Calculated properties

formula & symmetry & functional & spin contribution to the total magnetic moment with SOC [μB per formula unit] \\
\hline
Zr4AuC2S & P-6m2 & r²SCAN & 0.47 \\
GaIrNi & C2/m, #12 & r²SCAN & 0.55 \\